At the LDA level, BrIK₄O [I4mm] shows a mean electron mass of 0.34 m_e.
At the HSEsol level, PbSe₂Te₂Zn₃ [R3m] shows a mean electron mass of 0.51 m_e.
According to HSE06, Ga2B2As3Sb [R3m] has a mean electron mass of 0.16 m_e.
According to mBJ, BeS₂SeZn₂ [I4̄m2] has a mean electron mass of 0.27 m_e.
According to r2SCAN, Ag₂AlInSe₂Te₂ [P1] has a mean electron mass of 0.11 m_e.
At the PBEsol level, calcium zirconate [R3̄c] shows a mean electron mass of 0.70 m_e.
According to r²SCAN+D3(BJ)-ATM, CaO₂Sr [I4₁/amd] has a mean electron mass of 0.54 m_e.
At the r2SCAN level, GaLiPtZr [F4̄3m] shows a mean electron mass of 1.85 m_e.
According to vdW-DF-cx, Ca₄GeS₅ [I4] (remark: doubtful) has a mean electron mass of 0.43 m_e.
According to PBEsol, HfIrLiSn [F4̄3m] (remark: doubtful: two programs disagree under PBEsol) has a mean electron mass of 6.22 m_e.
According to r2SCAN, AlAuTi [F4̄3m] has a mean electron mass of 0.73 m_e.
According to HSE06, In4GeSb2S [I-42m] (remark: doubtful: the gap is so narrow that the bands may be inverted) has a mean electron mass of 0.02 m_e.